Computed values

[DFT (r2SCAN)] NaLiMnI2Br2 [C2, No. 5]: mean I–neighbor distance (3 nearest neighbors) = 2.940 Å, mean Br–neighbor distance (3 nearest neighbors) = 2.645 Å
[hybrid DFT (HSE06)] Ba2IrAgN [P4/mmm, No. 123], substitutional boron on the nitrogen site (B(N)), 1 of 6 replaced: N(E) within ~0.4 eV of EF = 0.334 states/eV per atom